{"compound": "(001)Si/HfO2 structure", "system": "Si atom (bonded to 1 O at 1.72 Å and 2 Si at 2.40 to 2.42 Å; 2.1 Å from the defect's centre; 0.3 Å into the Si from the interface) at an O vacancy with added 2 H (charge +2; 1.4 Å into the amorphous HfO2 from the interface) in a stack", "method": "HSE06 ΔSCF", "remark": "atoms' shifts narrowly missed their lab check; one small model of the interface; the passivant doesn't stay bonded at the defect; the frozen core made Si's shifts 12% too large in test molecules", "core-level Si 2p binding-energy shift (relative to the mean line inside the Si without the defect) [eV]": 1.35}
{"compound": "(001)Si/Si4O5N2 structure", "system": "Si atom (bonded to 1 H at 1.47 Å, 2 O at 1.64 to 1.68 Å and 1 N at 1.76 Å; bonded to the added H; 1.7 Å into the amorphous Si4O5N2 from the interface) at an O vacancy with added H (charge 0; spin moment 1 μB; 0.3 Å into the amorphous Si4O5N2 from the interface) in a stack", "method": "r²SCAN ΔSCF on HSE06 geometries", "remark": "atoms' shifts narrowly missed their lab check; one small model of the interface; the mean of any spin-split line; the frozen core made Si's shifts 12% too large in test molecules; includes this model's interface dipole", "core-level Si 2p binding-energy shift (relative to the mean line inside the Si without the defect) [eV]": 3.39}
{"compound": "HfO2/SiO2 on Si0.75Ge0.25(001) strained to Si", "system": "Si atom (bonded to 1 H at 1.46 Å and 3 O at 1.63 Å; bonded to the added H; 2.1 Å into the amorphous SiO2 from the Si0.75Ge0.25/SiO2 interface at the channel's lower face) at interstitial H (charge -1; 2.0 Å into the amorphous SiO2 from the Si0.75Ge0.25/SiO2 interface at the channel's lower face) in a stack", "method": "HSE06 ΔSCF", "remark": "atoms' shifts narrowly missed their lab check; one small model of the interface; the alloy is an ordered stand-in; atoms move off their sites; the frozen core made Si's shifts 12% too large in test molecules", "core-level Si 2p binding-energy shift (relative to the same atom without the defect) [eV]": -1.51}
{"compound": "HfO2/SiO2/Si(001)", "system": "Si atom (bonded to 1 B at 2.05 Å and 3 Si at 2.38 to 2.39 Å; bonded to the added B; 1.7 Å into the Si from the Si/SiO2 interface at the channel's upper face) at a Si dangling bond (backed by two Si and one O) with B in place of the Si (charge 0; 1.0 Å into the Si from the Si/SiO2 interface at the channel's upper face) in a stack", "method": "HSE06 ΔSCF", "remark": "atoms' shifts narrowly missed their lab check; one small model of the interface; the frozen core made Si's shifts 12% too large in test molecules", "core-level Si 2p binding-energy shift (relative to the same atom without the defect) [eV]": 0.00}
{"compound": "aluminum nitride (AlN)", "system": "defect pair of a Zn atom occupying an Al lattice site and a Si atom occupying an Al lattice site (Zn(Al)–Si(Al)), charge 0, atom: Si with 4 N at 1.73 to 1.79 Å, part of the defect", "method": "HSE06 ΔSCF on r²SCAN geometries", "remark": "such values missed their lab check; the frozen core may make Si's shifts 10 to 20% too large", "core-level Si 2p binding-energy shift (relative to Si on Al's site at charge +1) [eV]": -0.64}
{"compound": "(001)Si/Si2N2O structure", "system": "Si atom (bonded to 1 O at 1.67 Å, 2 N at 1.73 to 1.77 Å and 1 Si at 2.36 Å; 1.3 Å from the defect's centre; 1.1 Å into the amorphous Si2N2O from the interface) at an O vacancy (charge 0; 0.5 Å into the amorphous Si2N2O from the interface) in a stack", "method": "HSE06 ΔSCF", "remark": "atoms' shifts narrowly missed their lab check; one small model of the interface; the frozen core made Si's shifts 12% too large in test molecules", "core-level Si 2p binding-energy shift (relative to the same atom without the defect) [eV]": -0.57}
{"compound": "SiO2 on Si(001) (model 3)", "system": "Si atom (bonded to 1 H at 1.49 Å and 3 Si at 2.32 to 2.33 Å; bonded to the added H; 2.0 Å into the Si from the interface) at a Si vacancy with added H (charge -1; 3.0 Å into the Si from the interface) in a stack", "method": "HSE06 ΔSCF", "remark": "atoms' shifts narrowly missed their lab check; one small model of the interface; atoms move off their sites; the frozen core made Si's shifts 12% too large in test molecules", "core-level Si 2p binding-energy shift (relative to the mean line inside the Si without the defect) [eV]": -0.51}
{"compound": "SiO2 on GaN(1-100)", "system": "Si atom (bonded to 3 O at 1.61 to 1.66 Å and 1 Ga at 2.52 Å; 2.1 Å from the defect's centre; 1.1 Å into the amorphous SiO2 from the interface) at an N vacancy (charge -1; 0.6 Å into the GaN from the interface) in a stack", "method": "HSE06 ΔSCF", "remark": "atoms' shifts narrowly missed their lab check; one small model of the interface; the frozen core made Si's shifts 12% too large in test molecules", "core-level Si 2p binding-energy shift (relative to the same atom without the defect) [eV]": -1.66}
{"compound": "Hf0.5Zr0.5O2/SiO2/Si(001)", "system": "Si atom (bonded to 4 O at 1.60 to 1.70 Å; 2.3 Å from the defect's centre; 2.4 Å into the amorphous SiO2 from the Si/SiO2 interface at the channel's lower face) at interstitial H (charge +1; 2.8 Å into the amorphous SiO2 from the SiO2/Hf0.5Zr0.5O2 interface nearest the channel's lower face) in a stack", "method": "PBEsol ΔSCF on HSE06 geometries", "remark": "atoms' shifts narrowly missed their lab check; one small model of the interface; the frozen core made Si's shifts 12% too large in test molecules; includes this model's interface dipole", "core-level Si 2p binding-energy shift (relative to the mean line inside the Si without the defect) [eV]": 3.41, "initial-state part of the Si 2p shift (relative to the mean line inside the Si without the defect) [eV]": 1.59, "final-state (screening) part of the Si 2p shift (relative to the mean line inside the Si without the defect) [eV]": 1.82}
{"compound": "Al2SiO5 on GaN(0001)", "system": "added Si atom (bonded to 3 N at 1.89 to 1.91 Å; 0.7 Å into the GaN from the interface at the Ga face (0001) of GaN) at a Ga dangling bond (backed by three N) with Si in place of the Ga (charge 0; 0.7 Å into the GaN from the interface at the Ga face (0001) of GaN) in a stack", "method": "HSE06 ΔSCF", "remark": "atoms' shifts narrowly missed their lab check; one small model of the interface; the frozen core made Si's shifts 12% too large in test molecules; includes this model's interface dipole", "core-level Si 2p binding-energy shift (relative to the mean line inside the amorphous Al2SiO5 without the defect) [eV]": -2.16}
{"compound": "SiO2/Si0.75Ge0.25(110) system with the in-plane lattice parameter fixed to that of Si", "system": "Si atom (bonded to 1 F at 1.60 Å and 3 Si at 2.34 to 2.36 Å; bonded to the added F; 0.8 Å into the Si0.75Ge0.25 from the interface) at a Si dangling bond (backed by three Si, a centre of the Pb family) with added F (charge 0; 0.1 Å into the Si0.75Ge0.25 from the interface) in a stack", "method": "HSE06 ΔSCF", "remark": "atoms' shifts narrowly missed their lab check; one small model of the interface; the frozen core made Si's shifts 12% too large in test molecules", "core-level Si 2p binding-energy shift (relative to the mean line inside the Si0.75Ge0.25 without the defect) [eV]": 0.85}
{"compound": "SiO2/4H-SiC(11-20) stack", "system": "Si atom (bonded to 3 C at 1.89 to 1.94 Å and 1 Si at 2.43 Å; 1.5 Å from the defect's centre; 0.7 Å into the 4H-SiC from the interface) at an O vacancy (charge 0; 0.6 Å into the amorphous SiO2 from the interface) in a stack", "method": "PBEsol ΔSCF on HSE06 geometries", "remark": "atoms' shifts narrowly missed their lab check; one small model of the interface; the frozen core made Si's shifts 12% too large in test molecules", "core-level Si 2p binding-energy shift (relative to the same atom without the defect) [eV]": -0.57, "initial-state part of the Si 2p shift (relative to the same atom without the defect) [eV]": -0.19, "final-state (screening) part of the Si 2p shift (relative to the same atom without the defect) [eV]": -0.38}
{"compound": "amorphous SiO2 on monolayer MoS2", "system": "Si atom (bonded to 4 O at 1.57 to 1.77 Å; 3.4 Å from the defect's centre; 4.5 Å into the amorphous SiO2 from the interface) at an O vacancy (charge +2; 2.7 Å into the amorphous SiO2 from the interface) in a stack", "method": "PBEsol ΔSCF on HSE06+D3(BJ) geometries", "remark": "atoms' shifts narrowly missed their lab check; one small model of the interface; atoms move off their sites; not converged with the cell's size; the frozen core made Si's shifts 12% too large in test molecules", "core-level Si 2p binding-energy shift (relative to the same atom without the defect) [eV]": 1.60, "initial-state part of the Si 2p shift (relative to the same atom without the defect) [eV]": 1.69, "final-state (screening) part of the Si 2p shift (relative to the same atom without the defect) [eV]": -0.09}
{"compound": "Hf0.5Zr0.5O2 (orthorhombic, (100) orientation) on SiO2 (amorphous)", "system": "Si atom (bonded to 3 O at 1.63 to 1.70 Å and 1 Si at 2.40 Å; 1.3 Å from the defect's centre; 0.7 Å into the amorphous SiO2 from the interface) at an O vacancy (charge 0; 1.9 Å into the amorphous SiO2 from the interface) in a stack", "method": "HSE06 ΔSCF", "remark": "atoms' shifts narrowly missed their lab check; one small model of the interface; the alloy is an ordered stand-in; the frozen core made Si's shifts 12% too large in test molecules", "core-level Si 2p binding-energy shift (relative to the same atom without the defect) [eV]": -0.47}
{"compound": "4H-SiC", "system": "defect pair of a Sc atom occupying a Si lattice site and a F atom occupying a C lattice site (Sc(Si)–F(C)), 4H polytype, charge 0, on the C site with 4 Si at 1.89 Å and the Si site with 4 C at 1.89 to 1.90 Å, atom: Si with 1 F at 1.64 Å and 3 C at 1.83 to 1.84 Å, 1.6 Å from the defect", "method": "HSE06 ΔSCF on r²SCAN geometries", "remark": "such values missed their lab check; the frozen core may make Si's shifts 10 to 20% too large", "core-level Si 2p binding-energy shift (relative to the same site in the perfect crystal) [eV]": 0.97, "core-level Si 2p binding-energy shift (relative to the mean over Si's sites in the perfect crystal) [eV]": 0.95}
{"compound": "a-Al2O3/a-SiO2 stack", "system": "Si atom (bonded to 1 H at 1.47 Å and 3 O at 1.62 to 1.63 Å; bonded to the added H; 2.6 Å into the amorphous SiO2 from the interface) at interstitial H (charge -1; 3.8 Å into the amorphous SiO2 from the interface) in a stack", "method": "PBEsol ΔSCF on HSE06 geometries", "remark": "atoms' shifts narrowly missed their lab check; one small model of the interface; atoms move off their sites; the frozen core made Si's shifts 12% too large in test molecules", "core-level Si 2p binding-energy shift (relative to the mean line inside the amorphous SiO2 without the defect) [eV]": -1.24, "initial-state part of the Si 2p shift (relative to the mean line inside the amorphous SiO2 without the defect) [eV]": -1.14, "final-state (screening) part of the Si 2p shift (relative to the mean line inside the amorphous SiO2 without the defect) [eV]": -0.10}